First-principles data

## amorphous HfO<sub>2</sub> with 6.7 × 10¹⁴ F atoms/cm², (cyclopentadienyl)tris(dimethylamido)hafnium adsorbed, supercell area 1.19 nm², p<sub>gas</sub> = 10 Pa
transition-state theory on HSE06-D3(BJ)//r2SCAN+rVV10 results
remark: not checked against measurements; one patch of a glass that a learned potential made; the slab has a lower form
log10 of the equilibrium fractional coverage by the intact molecule, ignoring reactions (250 °C): 0.0

## amorphous SiO<sub>2</sub> surface bearing 4.1 OH groups per nm², HfCl4 adsorbed on a full inhibitor layer of (dimethylamino)dimethyl(3,3,3-trifluoropropyl)silane (bound by SiMe2(C2H4CF3)(NMe2) + H* → SiC5H10F3* + C2H7N; 2.1 per nm²), supercell area 1.45 nm², p<sub>gas</sub> = 10 Pa
transition-state theory on ωB97M-V//r2SCAN+rVV10 results
remark: not checked against measurements; one patch of a glass that a learned potential made; the slab has a lower form; with estimated vibrations
log10 of the equilibrium fractional coverage by the intact molecule, ignoring reactions (250 °C): -5.3